DFT results

Within vdW-DF2, neutral V_Si (site 2 of 4) in monoclinic Ni3TiSi4 (space group Pm) (32-atom supercell) is found to have a density of states within about 0.4 eV of the Fermi level of 0.568 states/eV per atom.
MgZr2Ti (space group P4/mmm) was studied in GGA-PBEsol, where its density of states within about 0.4 eV of the Fermi level equals 0.927 states/eV per atom.
monoclinic Ti3C2N (space group C2/m) was studied in TM, where its density of states within about 0.4 eV of the Fermi level equals 0.260 states/eV per atom.
Neutral V_Ag in rhombohedral Ag6TeO8 (space group R-3) (30-atom supercell) was studied in HSEsol, where its density of states within about 0.4 eV of the Fermi level equals 0.274 states/eV per atom.